r2SCAN predicts that Li4AlRuO6 in C2 has a ΔE_f of -2.20 eV per atom.
r2SCAN gives Y2CoRh in P4/mmm a largest magnetic moment from the spin density integrated over an atomic sphere of 1.49 μ_B.
r2SCAN predicts that VCoIrZn in F-43m has a 450 nm reflectance of 59 %, a 550 nm reflectance of 64 %, a 633 nm reflectance of 60 % and a 650 nm reflectance of 59 %.
r2SCAN predicts that Cs2Cu3SnF12 in P21/c has an electron effective mass along the b axis of 6.2 mₑ and an electron effective mass along the c axis of 9.3 mₑ.
r2SCAN predicts that Na2EuP4O12 in P4/nbm has a ΔE_f of -2.55 eV per atom.
HSE06 gives YCrWO6 in Pna21 a calculated E_g (direct) of 3.70 eV and a calculated E_g^SOC of 3.48 eV.
HSE06 gives LiY(CN2)2 in Pbcn a calculated VBM–CBM gap of 4.85 eV.
r2SCAN gives La3Pd7Si4 in C2/m a ΔE_f of -0.88 eV per atom.
r2SCAN predicts that Ca2Pd3AuAs4 in P-4m2 has a product of resistivity and electron mean free path along the least favourable axis of 39.8 ×10⁻¹⁶ Ω m².
r2SCAN gives Ba3Pt2Ag4 in C2/m a calculated VBM–CBM gap of 0.00 eV.
r2SCAN predicts that V8GaC4 in C2/m has a plasma energy ħω_p of 2.34 eV, a √⟨v_F²⟩ of 1.84 ×10⁵ m/s, a figure of merit ρ_0λ of 18.0 ×10⁻¹⁶ Ω m², a minimum plasma frequency of 1.83 eV, a largest intraband plasma frequency of 2.89 eV and a ρλ product along the best axis of 11.9 ×10⁻¹⁶ Ω m².
r2SCAN with spin–orbit coupling predicts that SnN2S2 in C2/m has a r²SCAN energy gap with spin-orbit interaction of 1.98 eV.